| crystal | case | method | remark | Bader charge on the attacked Si atom [e] | q$_{Bader}$(leaving C) [e] |
|---|---|---|---|---|---|
| amorphous SiC:H with a hydrogen content of 42 at.% (simulation cell Si$_{40}$C$_{44}$H$_{60}$) | reaction Si-C + HBr → Si-Br + H-C of one molecule with one Si-C bond, silicon–carbon bond of 1.92 Å taken as representative, attacked silicon with 4 C neighbours, leaving carbon bonded to 2 H and 2 Si at 103°, 109° and 120° to the bond, before any molecule is present | r²SCAN+rVV10 | the glass is a bond-switching model | 2.67 | -1.38 |